Calculated properties

Mn_Al in α-aluminium oxide (space group R-3c) (charge +1, spin 3/2, about C3 symmetry, nucleus: O with 3 Al at 1.88 to 2.02 Å and 1 Mn at 1.92 Å, 1.92 Å from the atom with the most spin, mean of 3 alike) was studied in DD-PBE0 on HSE06 geometries, where its isotropic ¹⁷O HFCC equals 0.61 MHz, its ¹⁷O dipolar hyperfine coupling T (A∥ = a_iso + 2T) equals 2.82 MHz and its atomic spin population (Voronoi partitioning) equals -0.019 electrons.

Within DFT-HSE06, the S_O–S_O center in monoclinic hafnium dioxide (space group P21/c) (charge -1, spin 1/2, on the O site with 3 Hf at a mean 2.08 Å and the O site with 3 Hf at a mean 2.08 Å, about C1 symmetry, nucleus: O with 3 Hf at 2.00 to 2.13 Å, 3.28 Å from the atom with the most spin) is found to have an isotropic ¹⁷O HFCC of -11.9 MHz, a ¹⁷O dipolar hyperfine coupling T (A∥ = a_iso + 2T) of -4.79 MHz, a nuclear quadrupole coupling constant of ¹⁷O of 1.14 MHz, a quadrupole asymmetry parameter of 0.71, an atomic spin population (Voronoi partitioning) of 0.071 electrons and a PAW-sphere s spin population of the atom of 0.001 electrons.

an extra Ag atom in amorphous SiO2 with one OH group per six Si (charge state 0, averaged over the lowest-energy site in each cell) was studied in DFT-r2SCAN (remark: this method missed its lab check; the glass is a bond-switching model), where its NN distance around Ag equals 3.05 angstrom.

Within rev-vdW-DF2, CH2CHCHN(CH2)CH2 on the Si-terminated (111) surface of NiSi2 precovered with 7.8 O/nm² (simulation cell of 1.15 nm² in the surface plane) (remark: the surface itself rearranges; the layer rearranges into a lower form than its reference; an adsorbed state may be short-lived; the search may have missed a lower arrangement of the layer; may include a further rebuilding of the surface) is found to have a nearest-neighbour C_ads–Si_surf distance of 1.92 angstrom, a longest C-C bond length in the adsorbate of 1.54 angstrom and a longest C-N bond length in the adsorbate of 1.47 angstrom.

Within DD-PBE0 on HSE06 geometries, Ca on Al's site next to O on N's site in wurtzite AlN (space group P63mc) (charge +1, spin 1/2, about C1 symmetry, nucleus: Al with 4 N at 1.85 to 1.90 Å, 1.9 Å from the atom with the most spin) (remark: the isotropic part lacks core polarization) is found to have a ²⁷Al Fermi contact coupling A_iso of -27.8 MHz and a ²⁷Al dipolar hyperfine coupling b (A∥ = a_iso + 2b) of 0.87 MHz.

the splitting of surface-bound C2H4 into 2 surface-bound CH2 fragments on aluminum-terminated Ni2Al3(10-11) was studied in rev-vdW-DF2 (remark: this method missed its lab check), where its forward barrier Ea,fwd, referenced to the adsorbed reactant equals 1.71 eV and its ETS − E(gas-phase reactant) equals 0.05 eV.

Within r2SCAN ΔSCF, the In_Ga–Sn_Ga center in wurtzite gallium mononitride (space group P63mc) (charge +1, atom: Sn with 4 N at 2.04 to 2.05 Å, part of the defect) (remark: such values missed their lab check, which had only other elements) is found to have a Sn 3d core-level shift with respect to Sn_Ga in the +1 charge state of -0.04 eV, an initial-state component of the Sn 3d XPS chemical shift, referenced to tin substituting for gallium in the +1 charge state of -0.05 eV and a final-state component of the Sn 3d CLS (vs. Sn_Ga with q = +1) of 0.01 eV.

Within HSE06 on r2SCAN+rVV10 geometries, B1-phase AlN with Be occupying 12.5% and Ti occupying 12.5% of cation sites (fully relaxed, single Al36Be6Ti6N48 SQS) (remark: not checked against measurements) is found to have a VBO vs. wurtzite phase, anion-site alignment of 0.36 eV and a lowest unoccupied level relative to that of the wurtzite phase, aligned at the anions of -0.09 eV.

An H atom (neighbours Zn at 1.73 Å (which has 3 O), In at 2.13 Å (5 O), In at 2.28 Å (4 O); nearest O at 2.69 and 2.83 Å) at an O vacancy holding one H (charge +1; as H on metal; the missing O was bonded to 2 In and 2 Zn; nearest metals Zn at 1.9 Å, In at 2.2 Å, In at 2.3 Å, Zn at 2.7 Å and In at 3.8 Å) in amorphous In-Zn oxide (In:Zn = 5:1) was studied in DFT-r2SCAN (remark: such values missed their lab check, which had only other elements; a learned potential made the glass), where its ²H quadrupole coupling constant C_Q equals 0.032 MHz and its η (EFG) equals 0.64.

Within ωB97M-V//ωB97X-D3(BJ), the abstraction reaction Nb(CH3)3Cl2 + Cl → Nb(CH2)(CH3)2Cl2 + HCl in the gas phase (remark: this method missed its lab check on activation energies) is found to have an enthalpic barrier at 298 K from infinitely separated reactants along the doublet reaction path of -15.2 kJ/mol.

Within TASK on r2SCAN geometries, ZnTe (F-43m) with Ga on 3.12% of the Zn sites (5.6×10²⁰ cm⁻³) (periodic array of neutral dopants, at the undoped r2SCAN+rVV10 lattice, no spin-orbit coupling) (remark: not checked against measurements) is found to have a theoretical average position of the spin-majority impurity-derived gap band with respect to the valence band top of 1.83 eV, a theoretical lower edge of the majority-spin in-gap impurity band relative to the VBM of 1.57 eV, a theoretical energy from the top of the valence band to the top of the majority-spin impurity band within the bandgap of 1.90 eV, a majority-spin in-gap impurity band (IB) filling factor of 100 %, a Ga character of the majority-spin in-gap impurity band of 31 % and a proportion of the impurity-induced majority-spin gap states on the gallium atom's nearest neighbours of 51 %.

gaseous SnBr3 (name: tin tribromide) was studied in binary-encounter-Bethe (BEB) theory on G0W0 levels//ωB97X-D3(BJ) (remark: not checked against measurements), where its electron energy at the ionization cross section maximum equals 58 eV.

The Hf_In–V_Ga center in InGaZnO4 (indium gallium zinc oxide) (space group P2/m) (ordered-cation cell, In site, coordination number 6 (O), d_avg = 2.19 Å, M = 1 μB (q = -1), M = 0 μB (q = -2)) was studied in DD-r2SCAN (remark: such barriers missed their lab check, and real ones can be far lower), where its classical thermal barrier for electron capture from the 1D configuration-coordinate model, starting charge state -1 equals 0.06 eV, its ΔEb for e⁻ capture (Marcus), initial charge state -1 equals 0.09 eV and its hole capture barrier from Marcus theory (initial charge state -2) equals 0.12 eV.

Within optB88-vdW//rev-vdW-DF2, the reaction Zr(CH3)2Cp2(g) + 2 SiH4(g) → ZrSi2(s) + CpH(g) + 7/2 C2H4(g) + 2 H2(g) (remark: this method missed its lab check, putting depositions too far uphill) is found to have an electronic reaction energy ΔEr of 1.24 eV, a reaction free energy at 200 °C with each gas at 1 bar of -0.98 eV, a reaction free energy at 300 °C with each gas at 1 bar of -1.46 eV and a reaction free energy at 400 °C with each gas at 1 bar of -1.94 eV.

Within HISS, a near-interface H_i at the GaAs(001)/pseudomorphic Al0.25Ga0.75As interface (7.0 Å into the GaAs from interface 2, bonded to 1 As + 1 Ga at charge +1, bonded to 1 Ga at charge -1, Fermi level at the VBM of GaAs, against H2 molecules) (remark: one site in one model; its depth differs with its charge; not checked against measurements) is found to have a defect formation energy in charge state -1 of 2.70 eV.

Within r2SCAN+rVV10 on rescaled rev-vdW-DF2 geometries, W in place of one Ti atom 0.4 Å below the Si/Ti-terminated TiSi(210) surface (axes b < c < a) (remark: the same calculation in rev-vdW-DF2 missed its lab check on pure metals; not fully relaxed) is found to have a substitutional formation energy E_form (W supplied by solid tungsten, Ti removed to solid titanium) of 1.26 eV and an E_seg (vs. equivalent site 5.1 Å deep, negative when this site is preferred) of -0.19 eV.

adsorbed RhF6 on RhAl(110) (mixed Al/Rh termination, F precoverage 9.9 nm⁻²) (simulation cell of 1.01 nm² in the surface plane) was studied in rev-vdW-DF2 (remark: the surface itself rearranges; the layer rearranges into a lower form than its reference; an adsorbed state may be short-lived; it may split as it lands; the layer has a lower arrangement that the search missed; the search may have missed a lower arrangement of the layer; may include a further rebuilding of the surface), where its nearest-neighbour Rh_ads–Al_surf distance equals 2.91 angstrom, its nearest-neighbour F_ads–Al_surf distance equals 1.79 angstrom, its nearest-neighbour F_ads–Rh_surf distance equals 2.39 angstrom and its longest Rh-F bond length in the adsorbate equals 2.13 angstrom.

The ligand transfer F* + Hhfac → hfac* + HF, which hands hfac to a top Sn atom (originally bonded to 5 O and 1 F) on fluorinated (110) surface of rutile SnO2 bearing 9.3 F atoms per nm² (lateral cell area of 1.29 nm²) was studied in HSE06-D3(BJ)//r2SCAN+rVV10 (remark: r2SCAN+rVV10 missed its lab check on barriers; a lower path may exist; its electronic state is in doubt; sensitive to the slab's thickness), where its largest cumulative energy rise from any state to a later one on the reaction and desorption pathway equals 1.05 eV.

the aqueous cleavage of the Ge-Ge bond of GeH3-GeH3 (a cluster model of germanium) by water (helped by H3PO4) (direct reaction in 1 M etchant without forming an adduct, 3 extra explicit solvent waters) was studied in LC-ωPBE-D3(BJ)/SMD//B3LYP-D4 (remark: this method missed its lab check; the change with temperature is unreliable; ωB97M-V's barriers for Ge and SiGe are far above those from measured etch rates), where its log10 of the Eyring rate constant per bond (s⁻¹) at 80 °C and 1 M etchant equals -16.4 and its log10 of the Eyring rate constant per bond (s⁻¹) at 160 °C and 1 M etchant equals -12.6.

Within rev-vdW-DF2, a neighbouring Nb_Mo + F_S defect pair in a free-standing 2H-MoS2 monolayer (remark: a lower bound, as the guest's own compounds aren't counted; not checked against measurements) is found to have a defect formation energy (DFE) for charge state 0 (Mo-rich, Nb source: bcc Nb, F source: F2 gas) of -3.64 eV and a defect formation energy (DFE) for charge state 0 (S-rich, Nb source: bcc Nb, F source: F2 gas) of -4.97 eV.

Within RPBE-D3//r2SCAN+rVV10, CF2 adsorbed on the clean anatase TiO2(001) surface (coverage 0.78 per nm², reacted: split into CF (on O and Ti) and F (on Ti), 1 C-F bond opened) (remark: not checked against measurements; the real surface's reconstruction is left out; the surface is metastable, as it has a lower form; other products may be lower) is found to have a ΔE_ads, reactive, from the gas phase (exothermic < 0) of -3.16 eV.

A Ga atom (bonded to 4 O; 3.81 Å from the defect) at an O vacancy holding one H (charge -1; as H on metal; the missing O was bonded to 1 In, 2 Ga and 1 Zn; nearest metals In at 1.6 Å, Ga at 2.0 Å, Ga at 2.1 Å, Zn at 2.7 Å and Ga at 3.5 Å) in a-In–Ga–Zn–O with cation ratio In:Ga:Zn = 2:3:1 was studied in LAK on r2SCAN geometries (remark: such values missed their lab check; a learned potential made the glass; it may ionize in a larger cell; metals trap two of the electrons, and in HSE06 such forms are almost never as stable as charge +1), where its ⁷¹Ga quadrupole coupling C_Q (eQV_zz/h) equals -15.2 MHz.

interstitial H near the interface of SiO2 on relaxed Si0.75Ge0.25(001) (5.8 Å deep in the amorphous SiO2 measured from interface #2, number of bonds: 1 to O for charge +1 e, 1 to Si for charge -1 e) was studied in TASK (remark: one site in one model; a metastable level in HSE06; its depth differs with its charge; the same calculation in HSE06 missed its lab check), where its ε(+1/0) − E_VBM, Si0.75Ge0.25 equals 0.70 eV.

Within DFT-r2SCAN, an O atom (bonded to 1 In, 2 Ga and 1 Zn; to 1 In and 2 Ga without the defect; 2.42 Å from the defect) at an O vacancy holding two H (charge 0; as two H on metals; the missing O was bonded to 2 In and 1 Ga; nearest metals In at 1.8 Å, Ga at 2.0 Å, In at 2.9 Å, Zn at 3.1 Å and In at 3.3 Å) in a-In–Ga–Zn–O with cation ratio In:Ga:Zn = 3:1:1 (remark: not checked against measurements; a learned potential made the glass; includes a lasting rearrangement of the glass; with the core hole its sign may differ) is found to have an initial-state O 1s core-level shift (CLS) from the mean O binding energy in the defect-free film of -0.16 eV and an initial-state contribution to the O 1s binding energy shift, referenced to the same atom with no defect present of 0.17 eV.

An O atom (in C9H22O4V; bonded to H and V; accepting 2 H bonds from O, donating an H bond to O) of the adsorbed product of the step O-H* + VO(OiPr)3 → O-V(OH)(OiPr)3* on α-cristobalite SiO2(101) with 4.9 single silanols per nm² (coverage 0.61 per nm²) was studied in r2SCAN+rVV10 (remark: the product may have lower forms), where its O–H bond length equals 0.97 angstrom, its O–V bond length equals 1.90 angstrom, its shortest HB length rHB (H to acceptor, accepted from O–H) equals 1.75 angstrom, its H···A contact length of the donated hydrogen bond (A = O) equals 1.82 angstrom and its z coordinate relative to the highest non-hydrogen atom of the slab without adsorbate equals 0.6 angstrom.

Within RPBE ΔSCF on r2SCAN+rVV10 geometries, a surface Co atom (bonded to 9 Co, and to I and Hf of the adsorbate; level with the adsorbate-free surface's top heavy atom; one of 2 alike) beside intact adsorbed HfI4 on bare (0001)-oriented cobalt surface (adsorption density 1.19 nm⁻²) (remark: its lab check passed, but had no case like this; its calibration, in a metal, may not carry over; about the mean of a spin-split line) is found to have a Co 2p3/2 core-level binding energy relative to EF (calibrated against one experimental peak) of 778.13 eV.

Within ωB97X-D3(BJ), the gas-phase protolysis InF3 + PH3 → In(PH2)F2 + HF is found to have a newly formed In–P bond distance in product 1 of 2.43 angstrom, a MBO(In–P) for the new bond in the first product of 1.10, a Hirshfeld atomic charge of indium in product 1 of 0.73 e, a new H–F bond length in the second product of 0.93 angstrom and a Mayer bond index for the H-F bond formed in the second product of 0.97.

the H-decorated V_S near the interface between amorphous HfO2 and monolayer MoS2 (1.5 Å from interface 1 in monolayer MoS2) was studied in HSE06+D3(BJ) (remark: one site in one model; the passivant doesn't stay bonded at the defect; its depth differs with its charge; this method missed its lab check), where its Fermi-contact term A_iso for Mo-95, atom of highest spin density, q = -1 equals 34.4 MHz.

Within r2SCAN+rVV10, perovskite BaTiO3 with 1 Ca for Ti and 1 O vacancy in 8 formula units (lowest arrangement found, stress-free, space group P1, pseudocubic axes a ≤ b ≤ c) (remark: not checked against measurements; functionals give different space groups; the cell is polar, so this may be a frozen ferroelectric's response; includes local shifts around the defects) is found to have a formal-charge ionic polarization of 21.4 μC/cm².

Within DFT-r2SCAN, an In atom (bonded to 6 O; 3.28 Å from the defect) at interstitial H (charge +1; as a hydroxyl; nearest metals In at 2.5 Å, In at 2.5 Å, In at 2.8 Å, In at 3.0 Å and In at 3.3 Å) in a-In–Ga–Zn–O with cation ratio In:Ga:Zn = 4:1:1 (remark: such values missed their lab check, which had only other elements; a learned potential made the glass) is found to have a ¹¹⁵In NQCC (C_Q) of -241 MHz and a η (EFG) of 0.86.

The reaction O-H* + SiH3(NiPr2) → O-SiH3* + HNiPr2 (first ligand exchange) on Si(111), with one OH on each top Si atom (periodic cell with a 1.15 nm² cross section) was studied in RPBE//r2SCAN+rVV10 (remark: not checked against measurements), where its adsorption energy prior to reaction (negative values indicate binding) equals 0.46 eV, its ΔE from infinitely separated reactants to infinitely separated products equals -0.60 eV, its energy of the adsorbed products relative to the separated reactants, prior to desorption equals -0.27 eV and its desorption energy of the gas-phase product equals -0.32 eV.

C on La's site in hexagonal La2O3 (space group P-3m1) (net spin 1 μB at charge +2 and 0 μB at charge +1) was studied in HISS (remark: the same atoms are lower as another defect; the host also self-traps holes; such barriers missed their lab check, and real ones can be far lower), where its classical thermal barrier for hole capture from the 1D configuration-coordinate model, starting charge state +1 equals 0.01 eV and its hole capture barrier from Marcus theory (initial charge state +1) equals 0.01 eV.